First-principles data

With rev-vdW-DF2, we obtain for As2SO2 (space group C2) (+4.5% biaxial strain in the (001) plane, other dimensions held) a hole effective mass mh* harmonically averaged over directions of 1.122 m0, a strain energy per atom of 15.23 meV per atom and a ⟨σ∥⟩ (tension positive) of 2.714 GPa. With rVV10, we obtain for CBrAs (space group R3m) a hole effective mass mh* harmonically averaged over directions of 0.905 m0. With DFT (LDA), we obtain for α-PbO (space group P4/nmm) (+2% uniaxial strain along [100], other dimensions held) (remark: doubtful) a hole effective mass mh* harmonically averaged over directions of 2.020 m0. Calculations on Ca2AsI (space group P3m1) (+2.25% shear strain between [0001] and [1-100]) with PBEsol+D3(BJ)+SOC (remark: doubtful) yield a hole effective mass mh* harmonically averaged over directions of 0.963 m0. With DFT-PBEsol, we obtain for Mg4Zn3O7 (space group R-3m) (-1% biaxial strain in the (0001) plane) a hole effective mass mh* harmonically averaged over directions of 1.175 m0, a strain energy per atom of 2.372 meV per atom and a ⟨σ∥⟩ (tension positive) of -3.758 GPa. Calculations on AsOF (space group Cc) (+1% biaxial strain in the (100) plane) with r²SCAN+D3(BJ) yield a hole effective mass mh* harmonically averaged over directions of 1.777 m0, a strain energy per atom of 0.478 meV per atom and a ⟨σ∥⟩ (tension positive) of 0.461 GPa. With DFT (LDA), we obtain for HgZn5S6 (space group P1) a hole effective mass mh* harmonically averaged over directions of 0.488 m0. Calculations on LuAlLa2O6 (space group Pm) (+2% uniaxial strain along [001], other dimensions held) with DFT-PBEsol (remark: doubtful) yield a hole effective mass mh* harmonically averaged over directions of 2.265 m0. With DFT-PBEsol, we obtain for AgLi2F3 (space group P-3m1) (remark: doubtful) a hole effective mass mh* harmonically averaged over directions of 2.880 m0. Calculations on chlorine (space group Pbca) (at 8 GPa) with r²SCAN-L yield a hole effective mass mh* harmonically averaged over directions of 1.872 m0. With DFT-r2SCAN, we obtain for FeAsP (space group P2/m) a hole effective mass mh* harmonically averaged over directions of 0.570 m0. With DFT-r2SCAN, we obtain for cadmium tin phosphide chalcopyrite (+5.4% shear strain between [110] and [001]) a hole effective mass mh* harmonically averaged over directions of 0.157 m0, a strain energy per atom of 10.08 meV per atom and a τ_shear of 2.338 GPa. With DFT-r2SCAN, we obtain for Mg2Cd4Se2S3Te (space group Cm) a hole effective mass mh* harmonically averaged over directions of 0.465 m0. With DFT-r2SCAN, we obtain for ZnMgLi2Na2Te4 (space group Cm) (+2.4% uniaxial strain along [010]) a hole effective mass mh* harmonically averaged over directions of 0.589 m0, a strain energy per atom of 2.129 meV per atom and an axial stress under uniaxial loading (tensile positive) of 1.035 GPa. With DFT-HSE06, we obtain for CuMgRbTe2 (space group I-4m2) (remark: doubtful) a hole effective mass mh* harmonically averaged over directions of 0.565 m0. Calculations on C6BrCl2N3O6 (space group C2) (at 1.5 GPa) with r²SCAN+D3(BJ)-ATM (remark: doubtful) yield a hole effective mass mh* harmonically averaged over directions of 1.920 m0. With DFT (LDA), we obtain for InTlNa2Cl4 (space group Imma) (remark: doubtful) a hole effective mass mh* harmonically averaged over directions of 1.691 m0. With r²SCAN+rVV10, we obtain for Al3Ga4N7 (space group R3m) a hole effective mass mh* harmonically averaged over directions of 0.761 m0. Calculations on cadmium dolomite (CdMgC2O6) (-3% uniaxial strain along [11-20]) with DFT-HSE06 (remark: doubtful) yield a hole effective mass mh* harmonically averaged over directions of 2.546 m0. With DFT (LDA), we obtain for TeAsI (space group P3m1) a hole effective mass mh* harmonically averaged over directions of 0.531 m0. With DFT-PBEsol, we obtain for pseudobrookite TiSc2O5 a hole effective mass mh* harmonically averaged over directions of 1.372 m0. Calculations on chalcopyrite zinc germanium phosphide (space group I-42d) (-1% biaxial strain in the (110) plane) with DFT-PBEsol yield a hole effective mass mh* harmonically averaged over directions of 0.200 m0, a strain energy per atom of 2.332 meV per atom and a ⟨σ∥⟩ (tension positive) of -1.844 GPa. Experimentally, unstrained ZnGeP2 (I-42d) has a hole mass of 0.5 m_e (260 to 430 K, transport). With DFT-PBEsol, we obtain for ecandrewsite (zinc metatitanate) (+3% biaxial strain in the (0001) plane) (remark: doubtful) a hole effective mass mh* harmonically averaged over directions of 1.646 m0. Calculations on InBiOS2 (space group P4/nmm) with r²SCAN+D3(BJ) yield a hole effective mass mh* harmonically averaged over directions of 0.827 m0. With optPBE-vdW, we obtain for carbon ditelluride (space group P42/mnm) a hole effective mass mh* harmonically averaged over directions of 0.599 m0. Calculations on C2Br3N (space group P21/c) (at 1.5 GPa) with r²SCAN+rVV10+SOC yield a hole effective mass mh* harmonically averaged over directions of 2.277 m0. Calculations on barium zincate (space group P3121) (+2% uniaxial strain along [0001], other dimensions held) with WC yield a hole effective mass mh* harmonically averaged over directions of 2.120 m0. Calculations on half-Heusler TiPtGe (space group F-43m) (+1.2% shear strain between [001] and [110]) with DFT-PBEsol yield a hole effective mass mh* harmonically averaged over directions of 0.670 m0, a strain energy per atom of 0.662 meV per atom and a τ_shear of 1.025 GPa. With PBEsol+D3(BJ), we obtain for PbGeGa2F10 (space group C2) (remark: doubtful) a hole effective mass mh* harmonically averaged over directions of 5.464 m0. Calculations on C4H7BrINSe2 (space group Cc) (on the lattice of C4H7BrINS2) with DFT-PBEsol (remark: doubtful) yield a hole effective mass mh* harmonically averaged over directions of 2.581 m0. With DFT-r2SCAN, we obtain for zinc oxide (space group P3m1) (+2.4% uniaxial strain along [11-20], other dimensions held) a hole effective mass mh* harmonically averaged over directions of 0.580 m0, a median energy of optical excitations of 7.679 eV, a strain energy per atom of 4.478 meV per atom and an axial stress under uniaxial loading (tensile positive) of 5.032 GPa. Experimentally, unstrained ZnO (wurtzite, P63mc) has a hole mass of 0.59 m_e (single value). With DFT (LDA), we obtain for C28H12F4N4O2S2 (space group P-1) (at 4 GPa) (remark: doubtful: the gap is so narrow that the bands may be inverted) a hole effective mass mh* harmonically averaged over directions of 0.928 m0.